compound & space group & case & functional & remark & result \\
\hline
CuAl$_2$ & I4/mcm & off-center S on the Al site & DFT-r2SCAN & not checked against measurements & formation energy relative to the most stable S site in the extreme Cu-rich limit, where a native defect has zero formation energy 0.00 eV; formation energy relative to the most stable S site in the extreme Al-rich limit, where a native defect has zero formation energy 0.17 eV; formation energy relative to the most stable S site, at the midpoint of the chemical potential range 0.00 eV \\
Cu & Fm$\bar{3}$m & S$_{\mathrm{i}}$ & DFT-PBEsol & not checked against measurements; may not be converged with the cell's size & relative formation energy of S (most stable site = 0) 2.09 eV \\